[r²SCAN] trigonal HfZrCTe in P-3m1: ⟨V_Bader⟩(Hf) = 13.4 Å3, ⟨V_Bader⟩(Zr) = 13.7 Å3, ⟨V_Bader⟩(C) = 15.7 Å3, ⟨V_Bader⟩(Te) = 28.7 Å3